Computed values

| crystal | space group | case | method | remark | result |
|---|---|---|---|---|---|
| hexagonal GaN | - | Ga-site Fe complexed with Ga-site Ca, charge +1, spin 5/2, about Cs symmetry, nucleus: Ca with 4 N at 2.20 to 2.31 Å, part of the defect, 3.2 Å from the atom with the most spin | PBEsol on HSE06 geometries | the ground state is unsure; not a gapped ground state in this method; the isotropic part lacks core polarization | isotropic ⁴³Ca hyperfine coupling a -0.19 MHz; anisotropic ⁴³Ca hyperfine constant b (A∥ = a + 2b) -0.77 MHz |
| BAs | F-43m | compression ∥ [110], all other σij = 0 | DFT (r2SCAN) | - | true compressive stress at 12% compression 54.0 GPa; true compressive stress at 14% compression 64.8 GPa; true compressive stress at 16% compression 74.4 GPa; true compressive stress at 18% compression 81.0 GPa; true compressive stress at 18.5% compression 80.2 GPa; true compressive stress at 20% compression 79.6 GPa |